{"compound": "lithium silver chloride (Li5AgCl6)", "space_group": "#164", "system": "ε_[1-100] = -1.5%, uniaxial", "method": "r2SCAN", "calculated energy band gap [eV]": 3.95}
{"compound": "NaGa4", "space_group": "I4/mmm", "system": "+1% uniaxial strain along [001]", "method": "AM05", "calculated energy band gap [eV]": 0.00}
{"compound": "GeSn7", "space_group": "P-43m", "system": "+1.6% uniaxial strain along [110], other dimensions held", "method": "r2SCAN", "calculated energy band gap [eV]": 0.00}
{"compound": "gallium aluminum phosphide (GaAl2P3)", "space_group": "#36", "system": "Cmc21-ordered, unlike-pair fraction 56%", "method": "HSE06@PBE", "calculated energy band gap [eV]": 2.49}
{"compound": "gold aluminum telluride (AuAlTe2)", "space_group": "#156", "system": "-1.2% (0001) biaxial strain", "method": "optB88-vdW", "calculated energy band gap [eV]": 0.00}
{"compound": "cubic CaZrO3", "space_group": "#221", "method": "HSE06@PBE", "calculated energy band gap [eV]": 5.21}
{"compound": "intermetallic PtPd2", "space_group": "#139", "method": "PBEsol", "calculated energy band gap [eV]": 0.00}
{"compound": "PbGe3O8", "space_group": "Cmmm", "system": "on the lattice of PbSi3O8", "method": "PBE", "calculated energy band gap [eV]": 1.55}